Simulation summary

compound	symmetry	functional	remark	elastic-constant Debye temperature TD [K]
NiCuPb2	P-3m1	HSE06	-	198.1
KBrCl2	R-3m, rhombohedral	LDA	-	167.9
RbKS	P4/nmm, tetragonal	PBEsol	-	182.7
Cr2MoRu	R-3m	PBEsol	-	476.6
NaLiTlSb	R3m, rhombohedral	PBEsol	doubtful: it relaxed to a cell whose proportions differ from the given one's by over 8%	120.6
Mg2HfIn	P4/mmm, tetragonal	PBEsol	-	314.2
CsLiTiF6	P312, trigonal	PBEsol	-	240.9
PtPd2Au	P4/mmm, tetragonal	PBEsol	-	246.4
V3Mo3Au2	R32, rhombohedral	PBEsol	-	357.2
Co2SnPb3	Fmm2, orthorhombic	PET-OMat-S (machine-learned potential)	-	193.6
Sr3Zn2O5	Immm, orthorhombic	MACE-MPA-0 (machine-learned potential)	-	413.8
BaSnTeO6	P-6c2	PBEsol	-	341.8